Simulation summary

| Compound | Symmetry | Case | Method | Average DOS within approximately ±0.4 eV of the Fermi level [states/eV per atom] |
|---|---|---|---|---|
| Pd<sub>14</sub>ZnAs | Amm2, No. 38 | neutral point defect Zn<sub>Pd</sub> (site 2 of 7), calculated in a cell of 32 atoms | r2SCAN | 0.960 |
| GeSi7 | R-3m | under +0.8% of biaxial strain in the (0001) plane ({111} on the underlying cubic axes) | HSE12 | 0.360 |